| compound | space group | system | method | density of states within about 0.2 eV of the Fermi level [states/eV per atom] |
|---|---|---|---|---|
| TiNbCN | R3m, no. 160 | cell parameters taken from CrNbCN | LDA (VWN) | 0.353 |